DFT results

compound, space group, case, functional, remark, result
K2Cu2GeS4, P2/c, "Cs substituting for K (site 2 of 2), 1 in 8", HSE06, doubtful: it includes the strain energy of another functional's geometry, substitution energy 0.13 eV
SrPtZn(100) surface, P4/nmm, film 6.5 angstroms in thickness, rev-vdW-DF2, doubtful: it includes the strain energy of another functional's geometry, surface energy 0.93 J/m²